DFT results

(-111)-oriented monoclinic ZrO2 after surface hydroxylation (4.5 × 10¹⁴ OH/cm² in bridging sites), surface Zr atom (bonded to 6 O, and to O of the adsorbate; 1.7 Å below the adsorbate-free surface's top heavy atom) beside intact adsorbed EtOH, adsorption density 0.75 nm⁻² by HSE06 ΔSCF on r2SCAN+rVV10 geometries (remark: its lab check passed, but had no case like this; its calibration, in a metal, may not carry over; a bond of the surface opens; less sure for a transition metal in a compound) => Zr 3d5/2 core ionization energy (relative to the vacuum level of the surface with no adsorbate, calibrated using one experimental peak) 186.18 eV
α-cristobalite SiO2(101) surface with 4.9 single silanol groups per nm², Zr atom (in C6H17N2OZr; bonded to 2 N and O, and to 2 O of the surface) of the adsorbed product of the step O-Zr(NEtMe)3* + H2O → O-Zr(NEtMe)2(OH)* + HNEtMe (earlier: Zr(NEtMe)4 binds at O-H and loses NEtMe as HNEtMe), adsorption density 0.61 nm⁻² by PBEsol ΔSCF on r2SCAN+rVV10 geometries (remark: its lab check passed, but had no case like this; its calibration, in a metal, may not carry over; the product may have lower forms; less sure for a transition metal in a compound) => Zr 3d5/2 core ionization energy (relative to the vacuum level of the surface with no adsorbate, calibrated using one experimental peak) 186.00 eV